Simulation summary

r2SCAN + T-matrix and Boltzmann transport predicts that lead at the silicon position in zinc blende GeSi (F-43m, No. 216) (ordered host, 1×10²⁰ defects per cm³ in charge state 0) (remark: this method missed its lab check; the real, disordered material conducts heat much less well) has a phonon thermal conductivity degradation (T = 300 K) of 69 % and a 300 K thermal resistivity rise due to defects of 18 m K/kW.
r2SCAN meta-GGA predicts that an O atom (bonded to 1 Ga and 2 Zn at 1.85 to 1.90 Å) in amorphous gallium-zinc oxide (2:1 Ga:Zn) (melt-quench model no. 1, without defects) (remark: such values missed their lab check; a learned potential made the glass) has a ¹⁷O C_Q of 5.12 MHz and an electric field gradient asymmetry parameter of 0.73.
RPBE//rev-vdW-DF2 predicts that the cyclo-C(CH2CH3)CH2CHCHCHCH adsorption structure on Ru(10-15) (remark: the same calculation in rev-vdW-DF2 missed its lab check) has a reaction energy of formation from gaseous CH4 and gaseous H2 of 7.62 eV.
HSE06 hybrid DFT gives a Zn atom (bonded to 5 O at 1.96 to 2.20 Å; 2.7 Å into the amorphous InGa3Zn2O8 from the interface) in a stack of amorphous HfO2 on an amorphous InGa3Zn2O8 substrate (remark: one small model of the interface) a ground-state intrinsic atomic orbital (IAO) charge on the zinc atom of 1.54 e.
optB88-vdW//rev-vdW-DF2 predicts that H loss from CH2CHCHCH* to give CHCHCHCH* and H* on the Si-terminated (10-11) facet of hexagonal-phase MoSi2 (remark: not checked against measurements) has a ΔE_r (each adsorbed species calculated separately) of -0.04 eV.
DFT (PBEsol) gives polar o-HfO2 co-doped on the cation sublattice with Lu (6.25%) and Ta (6.25%) (zero stress, single Hf28Lu2Ta2O64 SQS, lowest-energy unconstrained switching path found, 32 f.u. reversed) (remark: not checked against measurements) a polarisation switching barrier of 58.5 meV per formula unit.
RPBE//rev-vdW-DF2 predicts that F-covered CoAl(110) surface with Al/Co termination (atomic F adlayer) (lateral cell area: 0.91 nm²) (remark: not checked against measurements; the surface itself rearranges; at best metastable in rev-vdW-DF2) has a mean reaction energy per adsorbate for forming the adlayer from F2(g), at 15.4 nm⁻² of -3.17 eV.
B3LYP-D4/C-PCM with no outer waters predicts that the C4H8NO4 monocation in an aqueous medium (singlet, protonated at amine N and carboxyl O ×2; ligand, in any protonation state: iminodiacetate) has a highest vibrational wavenumber in the harmonic approximation of 3685 cm-1.
ωB97X-D3(BJ) gives the gas-phase reaction Mo(CO)5 + SiF(OH)(OSiH3)2 → MoH(OSiF(OSiH3)2)(CO)5 (second reactant: a molecular model of a silanol beside a fluoride; surface modeled: silica) (remark: the product's new H bridges the metal and a ligand's carbon) a Hirshfeld atomic charge q(Mo) in the product of 0.35 e.
optB88-vdW//rev-vdW-DF2 gives CO adsorbed on Si-terminated CoSi2(111) precovered with 3.6 CO per nm² (lateral cell area: 1.12 nm²) (remark: the same calculation in rev-vdW-DF2 missed its lab check on clean surfaces) an adsorption energy, with more negative values meaning stronger binding of -0.85 eV and a change in adsorption energy relative to the clean surface (positive = weaker binding) of 0.59 eV.
HSE06 hybrid DFT predicts that a regular Ge-Ge bond near the interface of nitrided GeO2 on Ge(001) (1.1 Å into the Ge from interface 2, total charge 0, reaction: among the atoms of Ge-Ge + H2O, a step that breaks Ge-Ge and O-H and forms Ge-H and Ge-H) (remark: one path at one site in one model; not checked against measurements) has an energy change of the reaction (products minus reactants) of 1.05 eV.
ωB97M-V/C-PCM//B3LYP-D4 predicts that SiF3–OSi(OH)2F + H2O (aqueous Si–O cleavage, SiO2 cluster model) (associative pathway in pure water, 3 extra explicit H2O) (remark: this method missed its lab check; in ωB97M-V/SMD it lies below a neighboring minimum, so is no barrier from that side) has a ΔG(TS3, H transfer) vs. separated reactants at 25 °C of 29.0 kJ/mol.
HSE06 hybrid DFT predicts that phosphorus at the oxygen position in m-HfO2 (3-fold O site, q = +5, relaxed to an off-site P_i–V_O-like geometry) has a P self-force constant along the softest principal axis of 37.8 eV/Å², an on-site force constant of P along the intermediate principal axis of 41.2 eV/Å² and a P self-force constant along the stiffest principal axis of 51.1 eV/Å².
BEEF-vdW on rescaled rev-vdW-DF2 geometries gives substitutional Cl at the Si site 3.0 Å below the Co/Si-terminated CoSi(100) surface (remark: the same calculation in rev-vdW-DF2 missed its lab check on pure metals; reference state: run without spin, though it may be magnetic) a segregation energy relative to the equivalent site 4.4 Å below the surface (negative if this site is favored) of -0.29 eV.
r2SCAN meta-GGA predicts that tantalum at an interstitial site in zinc blende BAs (in the q = +1 charge state) has a d(Ta–B) for the 3 closest B atoms of 2.17 Å, a longitudinal force constant Φ_L(Ta–B) for the 3 B atoms nearest to Ta of 10.0 eV/Å², a separation between tantalum and its 4th closest neighboring boron atom of 2.33 Å, a Ta–B stretching force constant for the 4th nearest B atom of 9.6 eV/Å², a d(Ta–As) for the 3 closest As atoms of 2.54 Å and a longitudinal force constant Φ_L(Ta–As) for the 3 As atoms nearest to Ta of 8.0 eV/Å².
r2SCAN+rVV10 gives BuSH adsorbed on amorphous SiO2 with 4.1 F per nm² (non-dissociative adsorption, θ = 0.69 nm⁻²) (remark: not checked against measurements; one small patch, and a learned potential made the glass; the surface is metastable, as it has a lower form) an E_ad (negative values indicate attraction to the surface) of -0.66 eV.
harmonic transition-state theory on optB88-vdW//rev-vdW-DF2 predicts that W(CH3)_ads → W_ads + CH3_ads on tungsten (110) (remark: the same calculation in rev-vdW-DF2 missed its lab check on barriers) has a log10(k_f/s⁻¹) at 200 °C of 7.6, a log10(k_f/s⁻¹) at 300 °C of 8.2, a log10(k_f/s⁻¹) at 400 °C of 8.6 and a log10 of the reverse rate constant in s⁻¹ at 300 °C, per site at unit coverages of 7.6.
TASK predicts that V_O with 2 N substituted for 2 adjacent O near the amorphous SiO2/amorphous InGaZnO4 interface (model 2) (a-InGaZnO4 side of interface 1, d = 0.5 Å) (remark: one site in one model; one charge is only metastable; the glass itself may hold the carrier; the same calculation in HSE06 missed its lab check) has a (+3/+1) charge transition level above the VBM of amorphous InGaZnO4 of -0.15 eV and a (+2/+1) charge transition level above the VBM of amorphous InGaZnO4 of -0.52 eV.
rev-vdW-DF2 gives Rh(111) under a methylated silica monolayer that faces it with 4 metal-bound oxygens per Si8O12 cell (a model of a low-k dielectric) (remark: not checked against measurements; an idealized interface) an energy gained as the hydroxylated monolayer bonds to the metal and releases H2 (positive if favorable) of 0.076 J/m².
rev-vdW-DF2 predicts that Cu_6/Si(100)-(2×1) with each dimer capped by one OH and one H, all OH groups lying along one side of the row (no chemical reaction with the support) (remark: the same calculation in r2SCAN+rVV10 missed its lab check; an atom lies within the surface; rests on an intact structure that is metastable against reacting with the surface; the flat form isn't level) has an energy of the heaped or upright form less the flat-lying form of -0.02 eV.
r2SCAN on HSE06 geometries predicts that nickel at the indium position in c-In2O3 (charge 0, spin 1/2, on the In site with 6 O at a mean 2.18 Å, about Ci symmetry, nucleus: In with 6 O at 2.12 to 2.24 Å, 3.79 Å from the atom with the most spin, mean of 2 alike) (remark: the isotropic part lacks core polarization) has a ¹¹⁵In isotropic hyperfine constant of 21.8 MHz and a ¹¹⁵In dipolar hyperfine coupling T (A∥ = A_iso + 2T) of -0.29 MHz.
r2SCAN+rVV10 predicts that a single W adatom on Ge(100)-(2×1), with one H on each dimer atom (including any reaction with the surface) (remark: this method missed its lab check; it reacts with the surface, and a lower structure may well be missing) has an E_b = E_slab + E_atom − E_slab+atom of 4.29 eV.
r2SCAN-D4//ωB97X-D3(BJ) predicts that gaseous Mo(NtBu)(OH)2 (name: (tert-butylimido)dihydroxomolybdenum) (remark: not checked against measurements) has a VDE (anion) of 0.96 eV.
optB88-vdW//rev-vdW-DF2 gives AlFI adsorbed on the Al/Ir-terminated IrAl(110) surface (remark: the same calculation in rev-vdW-DF2 missed its lab check; some starts fell apart, so it may be short-lived) a ΔE_f [Al(s), HF(g), HI(g), H2(g) reference] of -4.59 eV.
ωB97M-V//ωB97X-D3(BJ) gives the gas-phase dissociative electron attachment e⁻ + GaMe2(NC4H8) → GaMe2⁻ + NC4H8 (ligand: pyrrolidino) (remark: not checked against measurements) a thermodynamic energy threshold E_thr at 0 K of 2.37 eV.
PBE0-D3(BJ)/SMD//B3LYP-D4 with 12 explicit outer waters predicts that the deprotonation of [Zr(C2H3O2)(OH)3(H2O)2] to [Zr(C2H3O2)(OH)4(H2O)]⁻ and H⁺ in aqueous solution (ligand, in any protonation state: acetate) (remark: the same calculation in ωB97M-V/SMD missed its lab check; the method's mean absolute error on like measurements is 2.2 log units) has an acid dissociation constant (pKa) at 25 °C of 7.0.
transition-state theory on r2SCAN+rVV10 predicts that the reaction O-H* + Mo(NMe2)4 → O-Mo(NMe2)3* + HNMe2 (Mo(NMe2)4 = tetrakis(dimethylamido)molybdenum) on wurtzite CoO(0001) with 5.7 bridging OH per nm² (a model of native cobalt oxide) (cell footprint 1.40 nm², gas pressure set to 10 Pa) (remark: this method missed its lab check on sticking probabilities; a spin crossing wasn't calculated; an electron probably moves on adsorption; includes a rearrangement of the surface) has a log10(r_net / s⁻¹) per site at 150 °C, competing reactions neglected of 4.2, a log10(r_net / s⁻¹) per site at 250 °C, competing reactions neglected of 4.1, a log10(r_net / s⁻¹) per site at 350 °C, competing reactions neglected of 4.1 and a log10(r_net / s⁻¹) per site at 450 °C, competing reactions neglected of 4.1.
r2SCAN + a Boltzmann size-effect model predicts that D022 NbPd3 (monocrystalline with (111) top facet, current flow in the plane of that facet and normal to [1-10], zero surface specularity) (remark: not checked against measurements; its bulk resistivity comes from a calculation that missed its lab check) has a square-wire resistivity at 295 K and 5 nm linewidth of 65.8 uOhm cm, a square-wire resistivity at 295 K and 10 nm linewidth of 42.2 uOhm cm and a square-wire resistivity at 295 K and 20 nm linewidth of 30.0 uOhm cm.
rev-vdW-DF2//r2SCAN+rVV10 predicts that the removal of one surface atom as H2O(g) on (111) surface of cubic bixbyite Y2O3, initially clean, following adsorption of 1.5 HCl nm⁻² (A = 1.94 nm² per surface cell) (remark: not checked against measurements; an upper bound) has a removal energy of the most easily removed site found, with surface species providing any ligands of 3.21 eV.
PBEsol ΔSCF on r2SCAN geometries predicts that a native aluminum interstitial in alpha-Al2O3 (charge +1, atom: Al with 6 O at 1.94 to 2.16 Å and 2 Al at 2.18 to 2.40 Å, part of the defect) (remark: such values missed their lab check, which had only other elements) has an Al 2p binding energy shift with respect to the pristine bulk of -1.20 eV.
LDA on r2SCAN+rVV10 geometries gives a free-standing rock-salt (Fm-3m) MgO(100) slab with 7 cation layers (3×3 cell, bare, doped with 1 Ca for Mg per 79 Å² cell, dopants in the outermost cation layer) (remark: the same calculation in r2SCAN+rVV10 missed its lab check) a segregation energy from the film's middle (negative if favorable) of -0.982 eV per Ca.
HISS predicts that lithium at the gallium position in β-Ga2O3 (Ga site surrounded by 4 O atoms averaging 1.84 Å away, m_tot(q = -1) = 1 μB, m_tot(q = -2) = 0 μB, q = -2 not in its ground-state configuration) (remark: the host also self-traps holes; from an extrapolated curve; such barriers missed their lab check, and real ones can be far lower) has a classical hole capture barrier at charge -2 from the configuration coordinate diagram of 0.20 eV.